Q: What does DFT (PBEsol) give for monoclinic Ga2Al (No. 12)?
A: The near-Fermi-level density of states (DOS, window half-width ≈ 0.2 eV) is 0.375 states/eV per atom, the Fermi-surface average of vF is 12.32 10⁵ m/s, the Drude plasma energy ħω_p averaged over directions is 10.71 eV and the direction-averaged resistivity scaling figure of merit (ρ0λ) is 6.332 10⁻¹⁶ Ω m².